amorphous InGaZnO4, Ga atom (bonded to 4 O; 3.64 Å from the defect) at interstitial H (charge -1; as a hydroxyl; nearest metals Zn at 2.2 Å, Ga at 2.2 Å, Ga at 2.6 Å, Zn at 2.8 Å and In at 3.1 Å) by LAK on r²SCAN geometries (remark: such values missed their lab check; a learned potential made the glass; metals trap two of the electrons, and in HSE06 such forms are almost never as stable as charge +1; includes a lasting rearrangement of the glass) → NQCC C_Q for Ga-71 6.8 MHz